First-principles data

We ran r2SCAN + T-matrix and Boltzmann transport on Sb on the C site (Sb_C) in 4H-SiC [P6_3mc] (4H polytype, C(h) site, q = +1, no phonon-carrier scattering, directionally averaged) (remark: this method missed its lab check on dopants that give free carriers; the defect's scattering is probably a little low; rough, as it's largely extrapolated to long waves) and found that its lattice thermal conductivity at 300 K (1e21 defects/cm³) is 48.0 W/(m K).